Computed values

| compound | space group | case | lab value | theory | remark | result |
|---|---|---|---|---|---|---|
| Al₃PAs₂ | P3m1, #156 | +4.5% shear strain between [11-20] and [0001] | - | GFN1-xTB (tight binding) | - | energy relative to the unstrained cell 3.558 meV/atom; shear stress 1.176 GPa |
| FeRuBi₂O₆ | R3, #146 | - | - | DFT-PBE | doubtful | volume 13 Å³/atom |
| Ti12Cd2TlSn | P-6m2 | - | - | DFT-r2SCAN | - | density of states within about 0.4 eV of the Fermi level 1.136 states/eV per atom |
| Zn2HfSiO6 | R3 | - | - | revPBE | doubtful: it includes the strain energy of another functional's geometry | formation energy -2.2 eV/atom |
| wurtzite BN | - | +0.8% biaxial strain in the (10-10) plane | unstrained BN (h-BN, P63/mmc): band gap 6.1 eV | DFT-PBEsol | - | calculated band gap 4.9 eV |
| ZnTe | F-43m | +3% uniaxial strain along [110], other dimensions held | - | MACE-MPA-0 (machine-learned potential) | - | energy relative to the unstrained cell 6.245 meV/atom; uniaxial stress, positive in tension 2.161 GPa |
| Cd₃ZnBe₂O₆ | P1, #1 | - | - | SevenNet-0+D3(BJ) (machine-learned potential) | - | volume 12 Å³/atom |
| Sr2BiNbO6 | Amm2 | - | - | r²SCAN+rVV10 | - | formation energy -2.6 eV/atom |